DFT results

DD-r²SCANH run on Cs2SnBr2Cl4 (space group I4/mmm, tetragonal), selenium on the bromine site, substituted fraction x = 1/8 (remark: doubtful) finished: calculated largest spacing between adjacent energy levels near the Fermi level = 3.487 eV
HISS run on cesium silver chloride (Cs2AgCl) (space group Cmcm, orthorhombic), (001) surface plane, slab thickness = 14.6 Å (remark: doubtful: the gap is so narrow that the bands may be crossed or inverted) finished: calculated E_g = 0.1 eV
r²SCAN run on AgAlS2 (space group P3m1), Fe substituting for Ag, 1 in 9 finished: cell spin magnetic moment = 3 Bohr magnetons, maximum site-projected spin moment = 2.778 Bohr magnetons
r²SCAN run on intermetallic Nb2MoNi (space group P4/mmm, tetragonal), tantalum on the niobium site, substituted fraction x = 1/16 finished: unit-cell edge length a = 3.217 Å, cell parameter along the c axis = 6.018 Å, ⟨d_NN⟩ (dopant site, 14-fold coordination) = 2.862 Å, per-atom volume change ΔV/V_0 = 0.212 %
r²SCAN+D3(BJ) run on CaSb2F12 (space group C2, monoclinic) finished: effective mass of electrons = 0.85 m₀
rev-vdW-DF2 run on intermetallic CoPt3Ni2 (100) surface (space group C2/m, monoclinic), slab thickness = 12.9 Å finished: magnetic moment per atom = 0.7 μB/atom
HSE run on intermetallic Ca2Mg3In2 (space group P-1, triclinic) finished: calculated E_g = 0.0 eV
r²SCAN+SOC run on intermetallic Ta3Au2 (001) surface (space group I4/mmm, tetragonal), slab thickness = 22.8 Å finished: WF = 5.0 eV
r²SCAN run on InBi (space group Pmmn), (010) surface, 16.9 Å film finished: WF = 4.0 eV
HSE run on ordered Hg0.5Zn0.5S, thin (110)-oriented layer, around 8 Å in thickness, indices relative to the ordered structure's axes, outermost S exchanged for Te finished: electron affinity (EA) = 3.5 eV
MS-PBEl run on Y8Pt3PSe4 (space group R-3m, rhombohedral) finished: average DOS within approximately ±0.4 eV of the Fermi level = 0.616 states/eV per atom
GGA-PBEsol run on intermetallic CaMgZn2Al2 (space group P-3m1, trigonal), neutral zinc-site vacancy, 36-atom supercell, referenced to the pure elements finished: defect formation enthalpy ΔH_f = 1.2 eV